{"formula": "SRO", "sg": "P63mc, No. 186", "case": "at 5 GPa", "xc": "DFT (PBEsol)", "DOS within ~0.2 eV of EF [states/eV per atom]": 0.656}
{"formula": "Au2Co3Mn2NNi", "sg": "Fmm2, No. 42", "xc": "r2SCAN+rVV10", "DOS within ~0.2 eV of EF [states/eV per atom]": 0.604, "spin polarisation of the electronic states near the Fermi level [%]": -30.14, "max. atomic spin moment ms [μ_B]": 3.382}
{"formula": "ScPt2Ga7", "sg": "I4/mmm", "xc": "DFT (PBEsol)", "DOS within ~0.2 eV of EF [states/eV per atom]": 0.271}
{"formula": "C3Cr2Mo2", "sg": "C2/m, No. 12", "xc": "r2SCAN meta-GGA", "DOS within ~0.2 eV of EF [states/eV per atom]": 0.651}
{"formula": "BiCsZn", "sg": "P4/nmm, No. 129", "xc": "DFT (PBEsol)", "DOS within ~0.2 eV of EF [states/eV per atom]": 0.160, "Voigt–Reuss–Hill shear modulus [GPa]": 9.50, "Hill Young's modulus EH [GPa]": 23.73, "elastic stiffness coefficient c11 [GPa]": 35.83, "elastic stiffness coefficient c12 [GPa]": 7.86, "elastic stiffness coefficient c13 [GPa]": 9.82}
{"formula": "C4SiTiW2", "sg": "P3m1, No. 156", "xc": "OFR2", "DOS within ~0.2 eV of EF [states/eV per atom]": 0.468}
{"formula": "CoNiPd2", "sg": "P-6m2", "xc": "DFT-LDA", "DOS within ~0.2 eV of EF [states/eV per atom]": 1.415, "spin polarisation of the electronic states near the Fermi level [%]": -78.02, "max. atomic spin moment ms [μ_B]": 1.861}
{"formula": "CoGe2HfNb", "sg": "C2/m, No. 12", "xc": "r2SCAN meta-GGA", "DOS within ~0.2 eV of EF [states/eV per atom]": 0.467}
{"formula": "Ti2NbMoSi4", "sg": "Pmmm", "xc": "HSE06 hybrid DFT", "DOS within ~0.2 eV of EF [states/eV per atom]": 0.359}
{"formula": "Rh3IrAl4", "sg": "P4/mmm", "case": "+2% biaxial strain in the (110) plane, other dimensions held", "xc": "DFT-LDA", "DOS within ~0.2 eV of EF [states/eV per atom]": 0.352}
{"formula": "BaHgIn", "sg": "P63/mmc", "xc": "SCAN", "remark": "doubtful", "DOS within ~0.2 eV of EF [states/eV per atom]": 0.623}
{"formula": "HfMg2Pb", "sg": "P4/mmm, No. 123", "xc": "MS0", "DOS within ~0.2 eV of EF [states/eV per atom]": 0.445, "average Fermi velocity [10⁵ m/s]": 6.197}